Calculated properties

## diamond(111) with every top-layer C capped by a single F, etch step (*C)3CF + F(g) → (*C)2CF2 + *C• (F• breaking the C-C back bond), in-plane supercell area: 0.88 nm2
transition-state theory on rev-vdW-DF2//r2SCAN+rVV10 results
remark: r2SCAN+rVV10 missed its lab check on barriers; semilocal DFT tends to lower or remove radicals' barriers
log10 of the rate of passing over the activation barrier in s⁻¹ per available site, gas reactant at 1 Torr, 25 °C: -80.8
log10 of the rate of passing over the activation barrier in s⁻¹ per available site, gas reactant at 1 Torr, 250 °C: -44.5
log10 of the rate of passing over the activation barrier in s⁻¹ per available site, gas reactant at 1 Torr, 600 °C: -25.1
log10 of the first-order rate constant in s⁻¹ for reaction of the adsorbed reactant at 25 °C: -75.6
log10 of the first-order rate constant in s⁻¹ for reaction of the adsorbed reactant at 250 °C: -38.2

## Si(100)-(2×1):Cl with one Cl per dimer atom, etch step Cl2(g) → Cl (held as an anion, near the surface but with no covalent bond to it) + Cl (on the site's own Si and its neighbour Ge), with the surface's Si-Ge parted (the first reaction of Cl2 near the Si-Ge back bond of (*Ge)2(*GeCl)SiCl; Ge in place of three of the site's Si neighbours), lateral cell size: 1.18 nm²
transition-state theory on RPBE//r2SCAN+rVV10 results
remark: r2SCAN+rVV10 missed its lab check on barriers; another bond may react more easily
log₁₀[r(1 Torr, 25 °C)/s⁻¹] for reaction from the gas phase (r per free site): -18.9
log₁₀[r(1 Torr, 250 °C)/s⁻¹] for reaction from the gas phase (r per free site): -9.7
log₁₀[r(1 Torr, 600 °C)/s⁻¹] for reaction from the gas phase (r per free site): -4.7

## silanol-terminated SiO2(101) in the α-cristobalite structure, α_OH = 4.9 OH/nm² (single silanols only), reaction O-Mn(iPr-amd)* + N2H4 → O-Mn(NHNH2)* + HiPr-amd (co-reactant's ligand exchange; following O-H* + Mn(iPr-amd)2 → O-Mn(iPr-amd)* + HiPr-amd; the grafted Mn is bonded to one O and one OH of the surface; iPr-amd = N,N'-diisopropylacetamidinato), 1.63 nm² simulation cell
transition-state theory on rev-vdW-DF2//r2SCAN+rVV10 results
remark: r2SCAN+rVV10 missed its lab check on barriers; a barrierless path may exist; a lower path may exist; the products lie above the transition state
log10 of the gas-surface reaction rate in s⁻¹ per free site at a reactant gas pressure of 1 Torr and 400 °C: 4.4
log₁₀ of the first-order rate constant for reaction from the adsorbed state, in s⁻¹, at 100 °C: 5.8
log₁₀ of the first-order rate constant for reaction from the adsorbed state, in s⁻¹, at 200 °C: 7.3
log₁₀ of the first-order rate constant for reaction from the adsorbed state, in s⁻¹, at 300 °C: 8.2
log₁₀ of the first-order rate constant for reaction from the adsorbed state, in s⁻¹, at 400 °C: 8.9

## β-Si3N4(0001) with 6.0 NH2 and 6.0 NH per nm², etch step (*N)2(*NH)Si(CH3) + HF(g) → (*N)2(*NH)SiF + CH4(g) (HF replacing CH3), 1.50 nm² cell
transition-state theory on HSE06-D3(BJ)//r2SCAN+rVV10 with a CCSD(T) cluster correction results
remark: r2SCAN+rVV10 missed its lab check on barriers; a higher saddle may lie on the way
log₁₀[r(1 Torr, 250 °C)/s⁻¹] for reaction from the gas phase (r per free site): -13.7
log₁₀[r(1 Torr, 600 °C)/s⁻¹] for reaction from the gas phase (r per free site): -6.9
base-10 logarithm of the first-order rate constant in s⁻¹ for reaction of the adsorbed reactant at 25 °C: -28.0
base-10 logarithm of the first-order rate constant in s⁻¹ for reaction of the adsorbed reactant at 250 °C: -10.2
base-10 logarithm of the first-order rate constant in s⁻¹ for reaction of the adsorbed reactant at 600 °C: -0.7